Calculated properties

r²SCAN+rVV10 predicts that the reaction H(g) + H* → H2(g) (abstraction by a radical) at a surface Si atom on biaxially strained H-covered Si(001)-(2×1), ε = +3.0% (2.51 nm² cell) (remark: not checked against measurements) has a reaction energy from separated reactants to separated products of -1.19 eV, a reaction energy ΔE, separated reactants → adsorbed products (before desorption) of -1.21 eV and a product desorption energy of 0.02 eV.